DFT results

[LC-ωPBE-D3(BJ)/SMD//B3LYP-D4 with no outer waters] the aqueous conversion of [Mn(C6H5N3)(H2O)5]²⁺ (octahedral, sextet, ligand bound by 1 ring N, protonated at ring N) to [Mn(C6H5N3)(H2O)6]²⁺ (pentagonal bipyramidal, sextet, ligand bound by 1 ring N, protonated at ring N), balanced by liquid water; ligand, in any protonation state: benzotriazole (remark: not checked against measurements): standard Gibbs free energy change at 25 °C = 30.9 kJ mol⁻¹
[r²SCAN-D4/SMD//B3LYP-D4] breaking of the Si-O bond in a cluster model of SiO2, Si(OH)3-OSi(OH)3, by HF with H3O⁺ participation in the aqueous phase, with 3 extra waters treated explicitly, 1 mol L⁻¹ preassembled etchant, via an associative path other than the lowest path identified (remark: this method missed its lab check): activation free energy at 25 °C (largest rise from the reactants or any earlier minimum) = 52.0 kJ mol⁻¹
[r²SCAN molecular dynamics] clean W(100) surface, one impact of a neutral 15 eV He atom, incidence: normal, impact parameters: 1.29 Å and 1.64 Å (two first-layer W atoms), slab temperature: 0 K, depth origin: topmost host atom, positive downward (remark: one trajectory, not a mean): total kinetic energy of the slab atoms after 17.3 fs = 0.33 eV, total kinetic energy of the slab atoms after 23.1 fs = 1.46 eV, total kinetic energy of the slab atoms after 32.9 fs = 2.36 eV, total kinetic energy of the slab atoms after 42 fs = 2.70 eV, total kinetic energy of the slab atoms after 51 fs = 2.27 eV, total kinetic energy of the slab atoms after 59.3 fs = 1.78 eV
[r²SCAN] Si-doped InGaZnO4 (R3m, 4% of In sites, 4.9×10²⁰ cm⁻³), host crystal with unmixed Ga and Zn layers at its undoped r2SCAN lattice constants, regularly spaced neutral dopants, without spin-orbit effects (remark: not checked against measurements): VBM shift upon doping, with host-core alignment = 0.003 eV, Bloch character retained by the valence band edge = 98 %, VBM weight on Si = 0.0 %, shift of the conduction band minimum on doping, referenced to the host atomic cores = -0.046 eV, band-unfolding weight of the CBM state = 99 %, Si-projected weight of the conduction-band edge = 0.6 %
[r²SCAN] Ga atom inserted into amorphous Si2N2O, q = +1, mean over supercells (remark: a learned potential made the glass; the guest binds to a flaw of the glass in some cells): Ga Bader charge, initial configuration of migration = 1.26 e, initial-state total magnetic moment for migration = 0 Bohr magnetons, shortest interatomic distance to Ga in the initial state of migration = 1.99 angstrom, strain energy of the glass in the initial state of migration = 4.27 eV
[r²SCAN] zinc-blende SiGe in F-43m, No. 216, gallium–vacancy complex (Ga_Si–V_Si), atomically ordered alloy, net magnetization 1 μB/cell (q = -2), 0 μB/cell (q = -3) (remark: the same atoms are lower as another defect; the pair isn't bound at some charges; one charge would lose its carrier to a band; such energies were too low in their lab check): vertical emission energy for radiative capture of a hole by the defect in charge state -3 = 0.75 eV
[transition-state theory on HSE06-D3(BJ)//r²SCAN+rVV10] a-Al2O3 (7.2 OH/nm²), reaction O-H* + Hf(OtBu)4 → O-Hf(OtBu)3* + tBuOH (Hf(OtBu)4 = tetrakis(tert-butoxo)hafnium), 2.22 nm² supercell, gas pressure 10 Pa (remark: r2SCAN+rVV10 missed its lab check on sticking probabilities; an approximate top, which may be no true saddle; includes a surface proton's move; one patch of a glass that a learned potential made; other bonds change too; the slab has a lower form): Ea(from adsorbed state, 250 °C) in the Arrhenius rate law = 0.19 eV, lg(k/s⁻¹) for the reaction starting from the adsorbed state, 250 °C = 10.4
[GGA-PBEsol] anatase polymorph of TiO2 with 2 Ga and 2 Ta incorporated substitutionally at Ti sites for every 8 formula units, space group C2/m, lowest-energy configuration sampled, fully relaxed at zero pressure, a ≤ b in the parent anatase frame, single domain, strain held fixed, 0 K (remark: the same calculation in r2SCAN+rVV10 missed its lab check): large-signal permittivity along a over ±1 MV/cm = 39.2, ΔPa at E = 1 MV/cm = 3.38 μC/cm², Wst (1 MV/cm, E ∥ a) = 1.68 J/cm³
[optB88-vdW//rev-vdW-DF2] AlH(N(CH3)2)2 adsorbed at the NiAl(110) facet with mixed aluminum and nickel termination (remark: the same calculation in rev-vdW-DF2 missed its lab check): adsorption energy E_ads (negative = bound) = -2.65 eV, formation energy relative to Al(s), CH4(g), NH3(g) and H2(g) = 0.73 eV
[r²SCAN+rVV10] HfO2 in the tetragonal P42/nmc structure with Sc replacing 12.5% of the cations, charge-balanced by vacancies on 3.12% of the O sites, epitaxially strained to the (001) plane of the polar phase at +2% biaxial strain, in its own lowest-energy orientation, single Hf28Sc4O62 SQS (remark: not checked against measurements; the tetragonal cell is distorted, and is tetragonal only on average): theoretical energy gap (counting any defect levels) = 4.54 eV
[RPBE ΔSCF on r²SCAN+rVV10 geometries] clean NiSi(010) surface (indexed in Pnma with b as the shortest axis), surface Ni atom (bonded to 4 Si, and to Cl of the adsorbate; 0.2 Å above the adsorbate-free surface's top heavy atom) beside reacted AlMe2Cl (split into CH3AlCl (on Ni and Si) and CH3 (on Si)), surface coverage 0.89 nm⁻² (remark: its lab check passed, but had no case like this; the thin slab distorts; the surface is metastable, as it has a lower form; its calibration, in a metal, may not carry over; other products may be lower): binding energy of the Ni 2p3/2 photoemission line (zero at the Fermi level, calibrated using one measured line) = 852.77 eV
[ωB97X-D3(BJ)] gaseous ScCl3: permanent dipole moment = 0.01 D
[DD-r²SCAN] 4H-silicon carbide, arsenic–vacancy complex (As_Si–V_C), at h-C and h-Si lattice sites, total magnetization 0 μB for q = +1 and 1 μB for q = 0: configuration-coordinate difference ΔQ between the q = +1 and q = 0 equilibrium geometries = 1.88 amu^½ Å, largest atom displacement on changing charge state, +1/0 = 0.21 angstrom
[PBE0-D3(BJ)//ωB97X-D3(BJ)] the gas-phase dissociative ionization e⁻ + Ir(Me-amd)(CO) → Ir(Me-amd) + CO⁺ + 2 e⁻, Me-amd: N,N'-dimethylacetamidinato (remark: not checked against measurements): 0 K thermochemical threshold energy = 17.38 eV
[r²SCAN+rVV10] bare Co(0001), bis(ethylcyclopentadienyl)ruthenium adsorbed on a full inhibitor layer of aniline (bound by aniline → C6H6N* + ½ H2; 2.0 per nm²), less one molecule per cell,, 1.47 nm² cell: shortest adsorbate–surface H–Co distance (H of the adsorbate, Co of the surface) = 2.41 angstrom, Δz of the precursor's Ru from the undisturbed layer's top heavy atom, positive above it = 2.3 angstrom, net Bader charge of the adsorbed molecule = -0.11 e
[ωB97X-D3(BJ)] gaseous W(CO)5(NCMe), name: (acetonitrile)pentacarbonyltungsten: zero-point energy EZP = 2.424 eV